Computed values

Q: What does r²SCAN give for substitutional O on the P site at the Ga core of the Lomer edge dislocation in cubic gallium phosphide (GaP) (F4̄3m) (Burgers vector 1/2⟨110⟩, line along ⟨110⟩, glide plane (001), core structure: 5/7 ring, one defect per 15.4 Å of line) (remark: the crystal between the cell's cores is strongly sheared)?
A: The distance from O to its nearest atom (in the bulk, charge +1) is 2.02 Å and the Löwdin charge of O (in the bulk, charge +1) is -0.67 e.

Task: estimate the r²SCAN result for interstitial O at the Si core of the 90° Shockley partial in SiC (F-43m) (Burgers vector 1/6⟨112⟩, line along ⟨110⟩, glide plane (111), core structure: glide set, with the double-period reconstruction, one defect per 12.3 Å of line).
Answer: distance from O to its nearest atom (in the bulk, charge 0) 1.40 Å, Löwdin charge of O (in the bulk, charge 0) -0.58 e and relaxation volume (in the bulk, charge 0) 10.3 Å³